| formula | system | method | remark | quadrupole coupling C_Q of ¹⁷O [MHz] |
|---|---|---|---|---|
| amorphous InGaZnO4 quenched at 270 K/ps | O atom (bonded to 1 In, 1 Ga and 2 Zn; 2.83 Å from the defect) at an O vacancy holding two H (charge 0; as two H on metals; the missing O was bonded to 2 In and 2 Zn; nearest metals Zn at 1.8 Å, Zn at 2.0 Å, In at 2.2 Å, Ga at 3.4 Å and Ga at 3.5 Å) | HSE06 on r²SCAN geometries | such values missed their lab check; a learned potential made the glass; includes a lasting rearrangement of the glass | 1.23 |